Compound; Space group; Case; Method; Remark; Result
CsLuSeTe; R3m; -; PET-OMat-S (machine-learned potential); -; "shear modulus (Hill average) 18.82 GPa; Young's modulus (Hill average) 46.93 GPa; elastic constant C11 56.17 GPa; elastic constant C12 16.07 GPa; elastic constant C13 18.27 GPa; elastic constant C33 61.11 GPa"
SrGa2Ge2; P-3m1; -; PET-OMat-S (machine-learned potential); doubtful: the cell is unstable against strain in DFT; "shear modulus (Hill average) 19.94 GPa; Young's modulus (Hill average) 51.88 GPa; elastic constant C11 76.63 GPa; elastic constant C12 23.71 GPa; elastic constant C13 29.82 GPa; elastic constant C33 70.78 GPa"
BaCuAlSi2; I-4m2; -; MACE-MPA-0 (machine-learned potential); -; "shear modulus (Hill average) 40.56 GPa; Young's modulus (Hill average) 99.25 GPa; elastic constant C11 113.0 GPa; elastic constant C12 30.52 GPa; elastic constant C13 43.75 GPa; elastic constant C33 79.48 GPa"
V3Ru; Pm-3n; -; PET-OMAD-S (machine-learned potential); -; "shear modulus (Hill average) 89.43 GPa; Young's modulus (Hill average) 236.7 GPa; elastic constant C11 366.4 GPa; elastic constant C12 152.1 GPa; elastic constant C44 79.24 GPa; Poisson's ratio (Hill average) 0.324"
AlGa3O4F4; P-6m2; -; SevenNet-0 (machine-learned potential); -; "shear modulus (Hill average) 62.61 GPa; Young's modulus (Hill average) 164.4 GPa; elastic constant C11 231.4 GPa; elastic constant C12 150.6 GPa; elastic constant C13 40.99 GPa; elastic constant C33 393.0 GPa"
Ga4Al2BAs7; R3m; -; PET-OMAD-S (machine-learned potential); -; "shear modulus (Hill average) 39.25 GPa; Young's modulus (Hill average) 99.28 GPa; elastic constant C11 125.3 GPa; elastic constant C12 44.21 GPa; elastic constant C13 36.34 GPa; elastic constant C33 149.3 GPa"
Hf2Zr2As; P-3m1; -; SevenNet-l3i5 (machine-learned potential); -; "shear modulus (Hill average) 29.91 GPa; Young's modulus (Hill average) 82.08 GPa; elastic constant C11 123.2 GPa; elastic constant C12 78.45 GPa; elastic constant C13 108.7 GPa; elastic constant C33 188.1 GPa"
MoTa2W3; Cmm2; -; EAM (force field); -; "shear modulus (Hill average) 112.8 GPa; Young's modulus (Hill average) 295.4 GPa; Poisson's ratio (Hill average) 0.310; longitudinal speed of sound in a polycrystal 4.909 km/s; transverse speed of sound in a polycrystal 2.577 km/s; elastic Debye temperature 337.4 K"
CsRbZn2Bi2; P-3m1; -; PET-OMat-S (machine-learned potential); -; "shear modulus (Hill average) 12.04 GPa; Young's modulus (Hill average) 29.57 GPa; elastic constant C11 50.89 GPa; elastic constant C12 16.34 GPa; elastic constant C13 4.24 GPa; elastic constant C33 25.54 GPa"
ZnInGaTe2Se2; C2; -; MACE-MPA-0 (machine-learned potential); -; "shear modulus (Hill average) 16.94 GPa; Young's modulus (Hill average) 43.23 GPa; highest zone-centre vibration of the computed cell 205.2 cm⁻¹; energy of mixing from ZnIn2Te2Se2 and ZnGa2Te2Se2 in the C2 structure 4.758 meV/atom; Poisson's ratio (Hill average) 0.276; longitudinal speed of sound in a polycrystal 3.243 km/s"
RuPt2Cd; P4/mmm; -; PET-OMAD-S (machine-learned potential); -; "shear modulus (Hill average) 83.71 GPa; Young's modulus (Hill average) 221.4 GPa; elastic constant C11 365.4 GPa; elastic constant C12 112.7 GPa; elastic constant C13 158.2 GPa; elastic constant C33 287.8 GPa"
laurite (RuS2); -; at p = 9 GPa; PET-OMAD-S (machine-learned potential); -; "shear modulus (Hill average) 131.6 GPa; Young's modulus (Hill average) 330.0 GPa; elastic constant C11 474.4 GPa; elastic constant C12 97.88 GPa; elastic constant C44 103.2 GPa; Poisson's ratio (Hill average) 0.254"
RhBiS; P2_13; -; PET-OMAD-S (machine-learned potential); -; "shear modulus (Hill average) 62.25 GPa; Young's modulus (Hill average) 160.3 GPa; elastic constant C11 229.3 GPa; elastic constant C12 73.92 GPa; elastic constant C44 53.66 GPa; Poisson's ratio (Hill average) 0.287"
As2S2Se; R-3m; -; PET-OMat-S+D3(BJ) (machine-learned potential); -; "shear modulus (Hill average) 17.74 GPa; Young's modulus (Hill average) 44.92 GPa; elastic constant C11 81.02 GPa; elastic constant C12 32.52 GPa; elastic constant C13 17.61 GPa; elastic constant C33 31.00 GPa"
NaSr2AcTe2Se2; P2/m; -; MACE-MPA-0 (machine-learned potential); -; "shear modulus (Hill average) 21.34 GPa; Young's modulus (Hill average) 52.92 GPa; highest zone-centre vibration of the computed cell 177.3 cm⁻¹; energy of mixing from NaSr2AcTe4 and NaSr2AcSe4 in the P2/m structure 8.691 meV/atom; Poisson's ratio (Hill average) 0.240; longitudinal speed of sound in a polycrystal 3.494 km/s"
RuCo2Si3; P4/mmm; -; PET-OMAD-S (machine-learned potential); -; "shear modulus (Hill average) 89.27 GPa; Young's modulus (Hill average) 238.0 GPa; elastic constant C11 325.9 GPa; elastic constant C12 211.1 GPa; elastic constant C13 162.8 GPa; elastic constant C33 414.0 GPa"
MgMn2NAs; Cmcm; -; SevenNet-l3i5 (machine-learned potential); -; "shear modulus (Hill average) 38.05 GPa; Young's modulus (Hill average) 102.0 GPa; Poisson's ratio (Hill average) 0.341; longitudinal speed of sound in a polycrystal 5.285 km/s; transverse speed of sound in a polycrystal 2.596 km/s; elastic Debye temperature 367.9 K"
Mg2Sc6NO; Fm-3m; -; GGA-PBEsol; -; "shear modulus (Hill average) 65.76 GPa; Young's modulus (Hill average) 159.6 GPa; elastic constant C11 159.9 GPa; elastic constant C12 59.13 GPa; elastic constant C44 78.59 GPa; Poisson's ratio (Hill average) 0.213"
Ba2CaB2Se4O2; P-1; -; r²SCAN; -; "shear modulus (Hill average) 18.54 GPa; Young's modulus (Hill average) 47.01 GPa; Poisson's ratio (Hill average) 0.268; longitudinal speed of sound in a polycrystal 3.663 km/s; transverse speed of sound in a polycrystal 2.063 km/s"
Zn2Cd3HgO6; P1; -; GGA-PBEsol; -; "shear modulus (Hill average) 19.11 GPa; Young's modulus (Hill average) 54.29 GPa; highest zone-centre vibration of the computed cell 502.1 cm⁻¹; energy of mixing from ZnCd2O3 and ZnHg2O3 in the Cc structure 0.485 meV/atom; Poisson's ratio (Hill average) 0.421; longitudinal speed of sound in a polycrystal 4.401 km/s"
Mg4HfGe3O12; P-1; -; GGA-PBEsol; -; "shear modulus (Hill average) 108.6 GPa; Young's modulus (Hill average) 274.2 GPa; Poisson's ratio (Hill average) 0.262; longitudinal speed of sound in a polycrystal 7.609 km/s; transverse speed of sound in a polycrystal 4.319 km/s"
PtNi3Ge2; P4mm; -; PET-OMat-S (machine-learned potential); -; "shear modulus (Hill average) 24.77 GPa; Young's modulus (Hill average) 70.94 GPa; elastic constant C11 196.3 GPa; elastic constant C12 166.2 GPa; elastic constant C13 138.0 GPa; elastic constant C33 291.3 GPa"
Ga5AlAs4N2; P3m1; -; PET-OMAD-S (machine-learned potential); -; "shear modulus (Hill average) 34.88 GPa; Young's modulus (Hill average) 91.75 GPa; elastic constant C11 121.4 GPa; elastic constant C12 68.98 GPa; elastic constant C13 47.22 GPa; elastic constant C33 178.3 GPa"
NaCaCdInBr6; R3; -; MACE-MPA-0 (machine-learned potential); -; "shear modulus (Hill average) 7.49 GPa; Young's modulus (Hill average) 20.07 GPa; elastic constant C11 31.88 GPa; elastic constant C12 17.85 GPa; elastic constant C13 15.62 GPa; elastic constant C33 27.41 GPa"